DFT results

According to r2SCAN+rVV10//rev-vdW-DF2, the reaction SiH3CH3* → CH3* + SiH3* on Si-terminated MnP-type RhSi(011) (axes b < a < c) precovered with 20.2 Rh per nm² (cell cross-section 1.58 nm^2) (remark: not checked against measurements; it may split as it lands) has an energy change of the surface reaction, each species adsorbed on its own of -1.62 eV.
At the rev-vdW-DF2 level, the band of the O-H stretch of OH bonded to Al and Hf (the lower in wavenumber of 2 such; one mode per cell) at the reacting site after the step O-H* + HfCl4 → O-HfCl3* + HCl on hydroxylated α-Al2O3(1-102) with terminal and bridging OH densities of 4.1 and 4.1 nm⁻² (supercell cross-section 1.2 nm²) (remark: the product may have lower forms) shows a d_avg of the bonds involved in the stretching mode of 0.980 Å.
According to RPBE//rev-vdW-DF2, the reaction C2H2* → 2 CH* on Al-terminated D023-ZrAl3(110) has a barrier height from the adsorbed reactant to the transition state of 1.15 eV and an E_TS − E(gas-phase reactant) of -0.71 eV.
According to PBEsol on HSE06 geometries, a La–La defect pair (La_Hf–La_Hf) in monoclinic hafnium(IV) oxide (charge -1, spin 1/2, about C1 symmetry, nucleus: Hf with 7 O at 2.05 to 2.24 Å, 2.15 Å from the atom with the most spin) (remark: this charge is never the stable one; the isotropic part lacks core polarization) has an isotropic hyperfine coupling constant of ¹⁷⁷Hf of -14.4 MHz and a dipolar ¹⁷⁷Hf hyperfine coupling constant T (A∥ = a_iso + 2T) of -0.56 MHz.
At the rev-vdW-DF2 level, H2* + I* ⟶ HI* + H* over the Si termination of HfSi(210) (axes b < c < a) shows a d(H–H) at the saddle point for the bond being cleaved of 1.67 Å, a hydrogen-iodine distance in the activated complex (bond being formed) of 1.70 Å, a ν_imag of the transition state (magnitude, slab frozen) of 50 cm⁻¹, a q_Bader(ads) at the TS of -0.56 e and an E_ZPE(TS) − E_ZPE(IS) of -0.11 eV.
According to rev-vdW-DF2, an ordered monolayer of the phosphonic acid C11H23O3P (R-PO(OH)2 → RPO3H* + H*, R = undec-10-enyl, H* on a surface anion) on bare ZnO(10-10) in the wurtzite structure (areal density 2.39 nm⁻², 2-molecule supercell) (remark: protons moved, so the layer isn't quite the equation's product) has a tail gauche bond count of 0 per cell, a ⟨N_bonds⟩ (molecule–surface) of 2 per molecule and an average distance from the adsorbate's O to the surface Zn atoms it is bonded to of 1.94 Å.
At the r2SCAN-D4//ωB97X-D3(BJ) level, the gas-phase ligand exchange TiCpCl3 + Zn(C2H5)2 → Ti(C2H5)CpCl2 + Zn(C2H5)Cl (remark: not checked against measurements) shows a Δ_rH(298 K) of -3.9 kJ mol⁻¹.
According to optB88-vdW//rev-vdW-DF2, the surface reaction SiH3Cl* → SiH3* + Cl* on CoSi (100), Co/Si-terminated, carrying 1.9 Cp per nm² beforehand (cell cross-section 1.56 nm^2) (remark: not checked against measurements; it may split as it lands) has an energy change of the surface reaction, each species adsorbed on its own of -0.04 eV.
According to LDA on r2SCAN+rVV10 geometries, a substrate-free Hf0.5Zr0.5O2 film 6 cation layers thick, cut parallel to the (101) plane of the tetragonal P42/nmc crystal (indexed on a 3.6 × 3.6 × 5.2 Å cell, Hf and Zr in alternate planes, bare, 2 Dy for Hf and 1 O vacancy per 45 Å² cell, dopants in the outermost cation layer) (remark: not checked against measurements; the doped film is only metastable) has a solution energy per Dy from bixbyite-type (C-type) Dy2O3, precipitating monoclinic HfO2 of -0.813 eV per Dy and a vacuum-level offset of the doped film minus that of the undoped film (dopant-side face relative to the opposite face) of -0.14 eV.
At the r2SCAN+rVV10//rev-vdW-DF2 level, Ni(Me-amd)2 adsorbed on Ni/Si-terminated NiSi(111) precovered with 2.6 N(CH3)2 per nm² (1.54 nm² cell, Me-amd: N,N'-dimethylacetamidinate) (remark: the same calculation in rev-vdW-DF2 missed its lab check on clean surfaces; the surface itself rearranges; a bond is so stretched that an adsorbate may be little more than its pieces; the layer rearranges into a higher form than its reference, and a lower one may exist) shows an energy of adsorption (negative = exothermic) of -3.48 eV and an adsorption energy relative to that on the clean surface (positive = destabilized) of 1.85 eV.
According to rev-vdW-DF2, the band of the O-H stretch of weakly hydrogen-bonded OH bonded to Hf (one mode per cell) at the reacting site before the step O-Hf(C5H5)(OH)2* + H2O → O-Hf(OH)3* + CpH (earlier: HfCp(NMe2)3 binds at O-H and loses NMe2 as HNMe2, then H2O replaces the grafted group's NMe2 with OH, releasing HNMe2 (twice)) on (101) surface of α-cristobalite SiO2 with 4.9 Q³ silanols/nm² (supercell cross-section 1.6 nm²) has a d_avg of the bonds involved in the stretching mode of 0.979 Å.
At the DFT-r2SCAN level, chromium on the silicon sublattice at the Si core of a basal 90° Shockley partial in hexagonal carborundum (space group P6_3mc, No. 186) (4H polytype, Burgers vector 1/3⟨1-100⟩, line along ⟨11-20⟩, glide plane (0001), core structure: glide set, with the single-period reconstruction, one defect per 12.3 Å of line) shows a nearest-neighbor distance of Cr in bulk, q = 0 of 1.95 Å, a net charge on the chromium atom from Löwdin population analysis, for the bulk defect with total charge 0 of 1.12 e, a Hirshfeld magnetic moment of Cr in the bulk in charge state 0 of 1.94 Bohr magnetons and a V_rel in bulk (charge state 0) of 3.0 Å^3.
According to r2SCAN+rVV10, an N atom (in a molecule with no bond to the surface; bonded to N and C; accepting an H bond from O) of intact adsorbed benzotriazole on Si(100)-(2×1), with one OH and one H on each dimer, and every OH on the same side of the row (coverage 0.85 per nm²) (remark: the surface is metastable, as it has a lower form) has a d(N–N) of 1.30 Å, a bonded N–C distance of 1.37 Å, a H···A hydrogen-bond length (accepted from O) of 1.82 Å and a vertical offset Δz from the highest non-H atom of the pre-adsorption surface of 1.9 Å.
According to DD-RSH-CAM, an Ar interstitial in quartz-type germanium(IV) oxide (remark: the carriers may be the host's own; a lower state may be missing; the guest may have taken a host atom's site; this method missed its lab check) has a highest stable charge state of 2 e.
According to DFT-r2SCAN, one impact of a neutral 25 eV Ar atom on initially bare TiN(100), after 11.2 exchanges per nm² of N for 2 O (incident along the normal, on a line that passes 1.72 Å from O 0.4 Å above the top and 1.61 Å from O 0.2 Å above the top, slab at 0 K, at the moment of the greatest force on the projectile) (remark: not checked against measurements; one trajectory, not a mean) has a potential energy with respect to the substrate at rest and the projectile at infinite separation of 13.29 eV.
At the LAK on r2SCAN geometries level, an O atom (bonded to 2 Ga and 1 Zn; 3.28 Å from the defect) at interstitial H (charge -1; as H on metal; nearest metals In at 1.9 Å, In at 2.1 Å, Zn at 2.7 Å, Zn at 2.9 Å and In at 3.1 Å) in a-In–Ga–Zn–O with cation ratio In:Ga:Zn = 5:1:6 (remark: such values missed their lab check; a learned potential made the glass; usually not the lowest form at this charge) shows an electric quadrupole coupling constant C_Q of the O-17 nucleus of 4.98 MHz.